Calculated properties

orthorhombic Al2Mn3B2 in Cmmm, (100) surface plane, d_slab = 7.1 Å / mTASK / mean density of states in a window of roughly ±0.2 eV centred on EF: 0.340 states/eV per atom / spin polarization ratio near the Fermi energy: 13.94 % / maximum site-projected spin moment: 4.242 μ_B
rock-salt GaTe in Fm-3m, (110) surface, 4.1 Å film / DFT-LDA / mean density of states in a window of roughly ±0.2 eV centred on EF: 0.457 states/eV per atom
rhombohedral Bi2AuSb in R-3m, (10-10) surface plane, d_slab = 7.4 Å / GGA-PBEsol / mean density of states in a window of roughly ±0.2 eV centred on EF: 0.308 states/eV per atom
tetragonal InPt8 in I4/mmm, (100) surface plane, d_slab = 8.4 Å / r²SCAN+SOC / mean density of states in a window of roughly ±0.2 eV centred on EF: 1.205 states/eV per atom
trigonal In2NiPt3La2 in P3m1, (11-20) surface plane, d_slab = 4.6 Å / HISS / mean density of states in a window of roughly ±0.2 eV centred on EF: 0.412 states/eV per atom
Mg5Pd4Ni in P4/mmm, (101) surface, 11.8 Å film / DFT-LDA (remark: doubtful) / mean density of states in a window of roughly ±0.2 eV centred on EF: 0.424 states/eV per atom
monoclinic Ag5Pt2 in C2/m, (100) surface plane, d_slab = 8.9 Å / WC (remark: doubtful) / mean density of states in a window of roughly ±0.2 eV centred on EF: 0.317 states/eV per atom
MgHf4Zr5 in P4/mmm, (110) surface, 8.9 Å film / HSE / mean density of states in a window of roughly ±0.2 eV centred on EF: 0.885 states/eV per atom
tetragonal NiRhMg4 in P4/mmm, (110) surface plane, d_slab = 8.8 Å / HSE (remark: doubtful) / mean density of states in a window of roughly ±0.2 eV centred on EF: 0.324 states/eV per atom
L10 AuCu in P4/mmm, (101) surface, 11.1 Å film / r²SCAN+SOC / mean density of states in a window of roughly ±0.2 eV centred on EF: 0.303 states/eV per atom
trigonal Ni3CoFe2 in P-3m1, (11-20) surface plane, d_slab = 4.9 Å / HSE (remark: doubtful: the cells may be in different spin or electronic states, so their differences needn't come from the stated change) / mean density of states in a window of roughly ±0.2 eV centred on EF: 0.234 states/eV per atom / spin polarization ratio near the Fermi energy: 34.79 % / maximum site-projected spin moment: 3.333 μ_B
tetragonal Zn2Hf3 in P4/mmm, (110) surface plane, d_slab = 9.1 Å / r²SCAN+SOC / mean density of states in a window of roughly ±0.2 eV centred on EF: 0.891 states/eV per atom
rhombohedral Nb2CSe2 in R-3m / HSE06+D3(BJ) / mean density of states in a window of roughly ±0.2 eV centred on EF: 0.180 states/eV per atom
tetragonal Sn3PdBa in I4mm / r²SCAN / mean density of states in a window of roughly ±0.2 eV centred on EF: 0.333 states/eV per atom
tetragonal AgBa5 in P4/mmm, (110) surface plane, d_slab = 11.7 Å / HSE / mean density of states in a window of roughly ±0.2 eV centred on EF: 1.125 states/eV per atom
tetragonal CuAgLa2 in P4/mmm, (110) surface plane, d_slab = 10.5 Å / r²SCAN+SOC (remark: doubtful) / mean density of states in a window of roughly ±0.2 eV centred on EF: 0.977 states/eV per atom